Computed values

r2SCAN+rVV10 gives Nb3Sb4Te3 (Im-3m) an E_f of -0.35 eV per atom.

DFT-r2SCAN gives monoclinic Ba₃SnO₅ (C2) an E_f of -2.64 eV per atom.

r2SCAN+D4 gives monoclinic SbTe₂ (C2/m) an E_f of -0.07 eV per atom.

r2SCAN+rVV10 predicts that tetragonal Sr₃In₂O₅Cl₂ (P4₂/mnm) has an E_f of -2.56 eV per atom.

revTPSS predicts that MoTc2Si (Fm-3m) has an E_f of -0.33 eV per atom.

DFT-r2SCAN predicts that tetragonal Sc₁₈Co₈Ga₄GeSi (P4/mmm) has an E_f of -0.43 eV per atom.

DFT-r2SCAN predicts that orthorhombic Y₂Te₃ (Fddd) has an E_f of -1.70 eV per atom.

DFT-r2SCAN gives trigonal NaRhS₂ (P3̄m1) an E_f of -0.94 eV per atom.